With PBEsol, we obtain for ZrCo3B2 in P6/mmm a density of states N(E) averaged over approximately EF ± 0.2 eV of 0.501 states/eV per atom.